BiNbO4 (space group #15)
functional: HSE06+BSE
589 nm refractive index with excitonic contributions included: 2.629

Co6SnTeSe (space group #107), non-spin-polarized
functional: PBEsol
remark: doubtful
cell parameter along the c axis: 18.03 Å
ρ: 9.243 g/cm3